Computed values

compound & symmetry & case & functional & remark & result \\
\hline
cubic AgPdSn & #216 & - & PBEsol+SOC & - & DOS within ~0.2 eV of E$_{F}$ 0.441 states/eV per atom; mean Fermi speed 9.983 10⁵ m/s \\
hexagonal Mg$_{6}$MnAs$_{2}$ & #189 & - & r²SCAN & - & DOS within ~0.2 eV of E$_{F}$ 0.380 states/eV per atom; spin polarization near E$_{F}$ -78.81 %; maximum atom-resolved spin moment 4.032 Bohr magnetons \\
tetragonal Fe$_{6}$AlGe & #123 & - & HSE06 & - & DOS within ~0.2 eV of E$_{F}$ 0.379 states/eV per atom; spin polarization near E$_{F}$ -32.42 %; maximum atom-resolved spin moment 3.024 Bohr magnetons \\
tetragonal ScTiMn$_{4}$ & #123 & - & PBEsol & - & DOS within ~0.2 eV of E$_{F}$ 1.031 states/eV per atom; spin polarization near E$_{F}$ 17.23 %; maximum atom-resolved spin moment 0.890 Bohr magnetons \\
tetragonal Fe$_{2}$Ir$_{2}$Co$_{2}$GaSi & #115 & - & HSE06 & - & DOS within ~0.2 eV of E$_{F}$ 0.193 states/eV per atom; spin polarization near E$_{F}$ 53.79 %; maximum atom-resolved spin moment 3.462 Bohr magnetons \\
tetragonal Lu$_{2}$Pd$_{3}$ZnSi$_{4}$ & #115 & - & PBEsol+SOC & doubtful & DOS within ~0.2 eV of E$_{F}$ 0.312 states/eV per atom \\
rhombohedral PtNi$_{2}$Al$_{4}$ & #166 & - & PBEsol & - & DOS within ~0.2 eV of E$_{F}$ 0.414 states/eV per atom \\
monoclinic Mo$_{2}$TiSe$_{6}$ & #12 & - & rev-vdW-DF2 & - & DOS within ~0.2 eV of E$_{F}$ 0.297 states/eV per atom \\
tetragonal Pt$_{5}$NiPd$_{4}$ & #123 & - & TASK & - & DOS within ~0.2 eV of E$_{F}$ 1.135 states/eV per atom; spin polarization near E$_{F}$ -42.85 %; maximum atom-resolved spin moment 1.057 Bohr magnetons \\
B2 RhTi & #221 & - & PBEsol & - & DOS within ~0.2 eV of E$_{F}$ 1.401 states/eV per atom; mean Fermi speed 3.509 10⁵ m/s \\
hexagonal YGe$_{2}$ & #191 & in the YSi$_{2}$ lattice & r²SCAN & - & DOS within ~0.2 eV of E$_{F}$ 0.536 states/eV per atom; mean Fermi speed 7.372 10⁵ m/s \\
orthorhombic Nb$_{3}$W$_{3}$Mo$_{2}$ & #35 & - & r2SCAN+SOC & - & DOS within ~0.2 eV of E$_{F}$ 0.555 states/eV per atom \\